Task: estimate the r²SCAN result for an O vacancy near the interface of amorphous SiO2 on amorphous InGaZnO4 (model 2) (1.8 Å into the amorphous SiO2 from interface 1, total charge 0, reaction: Si-Si + NH3 → Si-NH2 + H-Si) (remark: one path at one site in one model; may include a change elsewhere in the stack; more than one step, with one saddle converged; not checked against measurements).
Answer: energy of the transition state with respect to the neutral site plus free NH<sub>3</sub> 0.37 eV